Calculated properties

With DFT-r2SCAN, we obtain for interstitial N at the Σ5 (310)[001] symmetric tilt grain boundary in bcc Mo (one N atom per 0.31 nm² of boundary, pulled along its normal at 0 K with the lateral lattice held, 52-site bicrystal 5.2 Å across at its narrowest with boundaries 13 Å apart, strain counted from the clean bicrystal's length, tension positive) (remark: not fully relaxed) a normal stress at 15% strain of 15.6 GPa.

With DFT-r2SCAN, we obtain for a Fe substitutional on Ge in tetragonal germanium dioxide (net spin 3 μB at charge +1 and 2 μB at charge 0) (remark: one charge would lose its carrier to a band; from an extrapolated curve; such barriers missed their lab check, and real ones can be far lower) a Marcus electron-capture barrier, q = +1 of 1.71 eV and a Marcus activation energy for hole capture by the defect in charge state 0 of 0.20 eV.

Calculations on a complex of a Fe substitutional on Ga and a missing N atom in gallium nitride (GaN) (net spin 5 μB at charge +1 and 4 μB at charge 0) with DFT-HSE06 (remark: from an extrapolated curve; such barriers missed their lab check, and real ones can be far lower) yield a classical thermal barrier for electron capture from the 1D configuration-coordinate model, starting charge state +1 of 0.75 eV.

With DFT-PBEsol, we obtain for the band of the bend of OH bonded to Ga and Si (one mode per cell) at the reacting site after the step O-SiMe3* + GaMe3 → O-GaMe2* + SiMe4 (earlier: SiMe3(NMe2) binds at O-H and loses NMe2 as HNMe2) on low-cristobalite SiO2(101) (single-silanol coverage: 4.9 nm⁻²) (1.6 nm² cell) (remark: not checked against measurements; the product may have lower forms; rough, from few k-points) an absolute IR intensity A per cell (E ∥ surface, both directions summed) of 79 km/mol.

Calculations on Cu on Y's site in cubic Y2O3 [Ia-3] (on the Y site with 6 O neighbours at a mean 2.28 Å, net spin 2 μB at charge 0 and 1 μB at charge -1, in a metastable form at charge 0) with DFT-HSE06 (remark: such energies were too low in their lab check) yield an E_em for electron capture at q = 0 (vertical, if radiative) of 3.24 eV and an E_abs for electron photoemission to the conduction band from q = -1 (vertical) of 5.47 eV.

Calculations on an ordered alloy with manganese at a site fraction x = 1/16 on the ruthenium sublattice of ruthenium (Ru) [P63/mmc] (neutral Ru15Mn cell of symmetry P-6m2, in tension along [0001], other stresses relaxed) with DFT-r2SCAN yield a transverse strain along [2-1-10] at 1% tensile strain of -0.2 %, a transverse strain along [2-1-10] at 2.5% tensile strain of -0.5 %, a transverse strain along [2-1-10] at 5% tensile strain of -0.9 %, a transverse strain along [2-1-10] at 7.5% tensile strain of -1.2 %, a transverse strain along [2-1-10] at 8.8% tensile strain of -1.4 % and a transverse strain along [2-1-10] at 10% tensile strain of -1.6 %.

Calculations on solid Cr(thd)3 (molecular crystal, space group C2/c, 4 formula units per primitive cell, hypothetical packing copied from the Sc analogue, an ordered model of a disordered crystal) with rev-vdW-DF2 yield a mean Cr–O bond distance of 1.955 Å, a shortest C···H contact between neighbouring molecules of 2.71 Å, a closest approach of hydrogen atoms in different molecules of 2.22 Å, a closest approach of carbon atoms in different molecules of 3.41 Å and a shortest Cr···C contact between neighbouring molecules of 4.39 Å.

With HSE06 at r2SCAN's lattice, we obtain for a complex of a W substitutional on Hf and interstitial H in m-hafnium oxide (charge 0, C1 symmetry) a H-W bond distance at the defect site of 1.645 Å.

Calculations on a random distribution of Ge on the Ir sublattice of iridium (Ir) [Fm-3m] (2.9 per 100 lattice sites) with DFT-PBEsol yield a Fermi-level DOS per atom of 0.88 states/(eV atom).

With PBEsol on r2SCAN geometries, we obtain for Fe diffusion via vacancies in ditantalum nitride (Ta2N) [P-31m] (on Ta's site, paired with a vacancy of Ta, rich limits set by the pure elements or spontaneous vacancies, ignoring other compounds) (remark: the same calculation in r2SCAN missed its lab check; diffusion in real samples may be far faster) an E_a for diffusion, equilibrium c_v, Ta-rich of 5.53 eV and an E_a for diffusion, equilibrium c_v, N-rich of 3.95 eV.

Calculations on an In atom (bonded to 5 O at 2.06 to 2.19 Å) in amorphous InZnO_x (In/Zn = 1/3) (defect-free, quenched sample 7) with r2SCAN with semicore states (remark: such values missed their lab check, which had only other elements; a learned potential made the glass) yield a ¹¹⁵In NQCC (C_Q) of 193 MHz.

With PBEsol on r2SCAN geometries, we obtain for Os diffusion via vacancies in tungsten carbide (WC) [P-6m2] (on W's site, paired with a vacancy of W) (remark: not checked against measurements) an impurity–vacancy binding energy (positive if attractive) of 0.38 eV.